Calculations on CoFePt2 [Cm, No. 8] with EAM (force field) (remark: without LO-TO splitting) yield a top zone-centre optical mode of 255 cm-1.